At the r²SCAN level, a Ga atom (bonded to 5 O; 3.77 Å from the defect) at an O vacancy with one H 3.7 Å away (charge -1; as H on metal; the missing O was bonded to 4 In; the metals nearest to the vacant site are Ga at 1.7 Å, In at 1.7 Å, In at 1.8 Å, In at 3.2 Å and Zn at 3.6 Å) in a-In–Ga–Zn–O with cation ratio In:Ga:Zn = 4:1:1 (remark: not checked against measurements; a learned potential made the glass; it may ionize in a larger cell; metals trap two of the electrons, and in HSE06 such forms are almost never as stable as charge +1; without the cell's charged background, about 0.2 eV higher per unit of positive charge; with the core hole its sign may differ) shows an initial-state ΔBE(Ga 1s) vs. the Ga mean in the defect-free film of -0.02 eV and an initial-state Ga 1s core-level binding energy shift relative to the same atom in the defect-free structure of 0.07 eV. According to HISS, the complex formed by Al at the Ga position and an O vacancy defect in β-Ga2O3 (C2/m, no. 12) (CN(O site) = 3 Ga at 1.91 Å on average, CN(Ga site) = 6 O at 2.00 Å on average, total moment 1 μ_B in the +1 charge state and 0 μ_B in the 0 charge state, using the metastable structure of the 0 charge state) (remark: one charge is never the lowest (negative U); the pair isn't bound at some charges; such values missed their lab check) has a vertical luminescence energy for conduction-band electron capture, initial defect charge +1 of 0.36 eV and a vertical photoionization energy for electron emission from charge state 0 of 4.04 eV. At the transition-state theory on RPBE//r2SCAN+rVV10 level, the etch step (*N)(*O)2Si(NH2) + H2O(g) → (*N)(*O)Si(NH2)(OH) + *OH (H2O breaking the Si-O back bond) on amorphous Si2N2O surface bearing 1.7 NH2 groups, 3.4 OH groups and 3.4 NH groups per square nanometer (Si site with initial bond lengths Si-O 1.63, 1.64 Å and Si-N 1.71, 1.72 Å, breaking the 1.63 Å bond, 1.18 nm² cell) (remark: r2SCAN+rVV10 missed its lab check on barriers; a higher saddle may lie on the way; its edge-sharing tetrahedra may be unusually reactive; one patch of a glass that a learned potential made; one site of one small amorphous model; the surface is metastable, as it has a lower form) shows a log10(r/s⁻¹) for barrier crossing per vacant site from the gas at 1 Torr and 250 °C of -11.4, a log10(r/s⁻¹) for barrier crossing per vacant site from the gas at 1 Torr and 600 °C of -6.0, a log10 of the rate constant in s⁻¹ for reaction from the adsorbed state at 25 °C of -14.0 and a log10 of the rate constant in s⁻¹ for reaction from the adsorbed state at 250 °C of -2.7. At the r2SCAN ΔSCF level, the complex formed by F at the O position and a Ti vacancy defect in antiferrodistortive O3SrTi (charge -3, on the O site with 2 Ti at 1.96 Å and 4 Sr at 2.67 to 2.85 Å, atom: Sr with 1 F at 2.54 Å and 11 O at 2.63 to 3.01 Å, 2.5 Å from the defect) (remark: such values missed their lab check, which had only other elements) shows a Sr 3d BE shift vs. pristine crystal of 0.17 eV, a Sr 3d initial-state CLS vs. defect-free bulk of 0.14 eV and a final-state relaxation contribution to the Sr 3d BE shift from the perfect-lattice value of 0.03 eV. At the rev-vdW-DF2 level, Al(CH3)2* on I-precovered Al-terminated γ-TiAl(110) (7.3 I per nm²) (supercell area of 1.37 nm²) (remark: this method missed its lab check on clean surfaces; the surface itself rearranges; the layer rearranges into a lower form than its reference; an adsorbed state may be short-lived; the layer has a lower arrangement that the search missed; the search may have missed a lower arrangement of the layer; may include a further rebuilding of the surface; it binds differently on the clean surface) shows an adsorption energy relative to that on the clean surface (positive = destabilized) of 0.24 eV. According to LAK + Landauer transport, the Σ59 (553)[1-10] symmetric tilt grain boundary in rock-salt TiN (remark: the same calculation in r2SCAN missed its lab check on pure metals' clean boundaries) has a specific resistance of 1.14 fΩ m², a mean reflection coefficient for electrons of 59.9 % and a Landauer conductance divided by cross-sectional area of 0.5252 ×10¹⁵ S/m². At the r2SCAN molecular dynamics level, the recoil ejection of MoCl2 from the surface of Cl/Mo(110) at a coverage of 7.2 atoms/nm² (MoCl2 kicked as a unit along the outward surface normal, shared ligands included, bound by 10 Mo-Mo and 4 Cl-Mo bonds, Mo 1.90 Å below the topmost atom, 0.84 nm² supercell, T = 0 K, one 9.827 eV recoil trajectory) shows a potential energy gain after 190.78 fs of 8.80 eV and a potential energy gain after 257.76 fs of 9.28 eV. At the PBE0-D3(BJ)//ωB97X-D3(BJ) level, the product adduct in the gas-phase ligand-exchange reaction of MoOF4 with Zn(C2H5)2 to give MoO(C2H5)F3 and Zn(C2H5)F (singlet state) (remark: not checked against measurements) shows a H(298 K) − ΣH(free reactants, 298 K) of -94.0 kJ mol⁻¹.